| Compound | Space group | Case | Functional | Result |
|---|---|---|---|---|
| Rb2Cr2O3F2 | Cm | - | PBE+U | largest local spin magnetic moment μ_spin 2.860 μB |
| EuAl2Si2 | P-3m1 | - | r2SCAN+rVV10 | largest local spin magnetic moment μ_spin 6.445 μB |
| PbRuO3 | Pm-3m | at the lattice parameters of BaRuO3 | HSE06 | largest local spin magnetic moment μ_spin 1.106 μB |
| Sr4VRe2O12 | R-3 | - | PBE+U | largest local spin magnetic moment μ_spin 1.720 μB |
| Bi2RuFeO6 | R3 | (0001) biaxial strain, ε∥ = -1.5%, ε⊥ = 0 | GGA-PBEsol | largest local spin magnetic moment μ_spin 3.540 μB; elastic strain energy 7.742 meV/atom; ⟨σ∥⟩ (tension positive) -6.590 GPa |
| double perovskite Y2CoMnO6 | - | - | PBE+U | largest local spin magnetic moment μ_spin 3.260 μB |
| Ag2Mn2O3 | P43212 | - | r²SCAN | largest local spin magnetic moment μ_spin 4.400 μB |
| Hf2TiVO8 | Cm | - | r2SCAN+rVV10 | largest local spin magnetic moment μ_spin 0.995 μB |
| Li2La2Mn3O10 | I4/mmm | - | PBE+U | largest local spin magnetic moment μ_spin 3.120 μB |
| Cd4MnSe5 | R3m | under 2 GPa | GGA-PBEsol | largest local spin magnetic moment μ_spin 4.261 μB |
| MnHg2Te3 | Cm | under +4.5% shear between [010] and [001] | r²SCAN | largest local spin magnetic moment μ_spin 4.245 μB |
| Mg5Ni9P7 | P-6 | - | GGA-PBE | largest local spin magnetic moment μ_spin 0.000 μB |